Simulation summary

Ti8C3N2 [C2/m]
functional: r²SCAN
real relative permittivity (n² − k²) at 633 nm: 1.0
imaginary part of the relative permittivity at 633 nm: 21

Ca2Ag7Al12 [P-6]
functional: r²SCAN
real relative permittivity (n² − k²) at 633 nm: -8.3
imaginary part of the relative permittivity at 633 nm: 28

V2B [I4/mcm]
functional: r²SCAN
real relative permittivity (n² − k²) at 633 nm: 3.3
imaginary part of the relative permittivity at 633 nm: 32

Pd5Pt2Ga3 [C2/m]
functional: r²SCAN
real relative permittivity (n² − k²) at 633 nm: -6.2
imaginary part of the relative permittivity at 633 nm: 23